Computed values

crystal & symmetry & theory & remark & ΔHf [eV atom⁻¹] \\
\hline
La4Ag2As4SO & No. 8 & PBEsol+D3(BJ) & doubtful: it includes the strain energy of another functional's geometry & -1.44 \\
MoReS4 & Cm & PET-OMAD-S (machine-learned potential) & doubtful: it includes the strain energy of another functional's geometry & -0.70 \\
Zr2Rh2Ag & No. 127 & SevenNet-l3i5 (machine-learned potential) & - & -0.64 \\
CsKSiF2Br2Cl2 & No. 22 & PET-MAD-S 1.6 (machine-learned potential) & - & -2.20 \\
HgZnSeTe & Pmn21 & PET-OMat-S (machine-learned potential) & - & -0.37 \\
Cd5S3Se2 & No. 44 & DFT (PBEsol) & - & -0.61 \\
HfZr3Ru4Co16 & No. 215 & PET-OMat-S (machine-learned potential) & - & -0.17 \\
BaSr2Mg3O6 & No. 5 & hybrid DFT (HSE06) & - & -2.65 \\
CrMoRu6Al4 & No. 38 & r2SCAN+rVV10 & doubtful: it includes the strain energy of another functional's geometry & -0.55 \\
Sr2FePtSn6 & No. 38 & SevenNet-0 (machine-learned potential) & - & -0.46 \\
Zr2Ti2As4Te3Se & No. 5 & PET-OMAD-S (machine-learned potential) & - & -0.86 \\
ZrU3S4Se4 & Pm & MACE-MPA-0 (machine-learned potential) & - & -1.29 \\